First-principles data

Within HISS, an extra H₂O molecule, whole or dissociated into two OH groups, in amorphous In-Zn oxide (In:Zn = 1:3) (Fermi level at the conduction band minimum, against water vapour) (remark: a learned potential made the glass; not checked against measurements, and a related check on crystals missed; without dispersion) is found to have a standard deviation over sites beside voids of the formation energy (charge 0, as two hydroxyls) of 0.32 eV.